Simulation summary

formula & case & functional & remark & Rice-Wang change in the work of separation per solute atom (negative if embrittling) (solute on the MoSi2 fracture surface) [eV] \\
\hline
interstitial C at the coincidence interface of tetragonal MoSi2(110) with β-Si3N4(0001) & interfacial solute density of one atom per 0.53 nm², 3:1 surface cells in coincidence at 29.9°, Si3N4 side strained by 3.1% and 2.8% & RPBE & the same calculation in r2SCAN missed its lab check; an idealized interface, with no sites tried inside the Si3N4; the fracture surfaces are metastable & 0.75 \\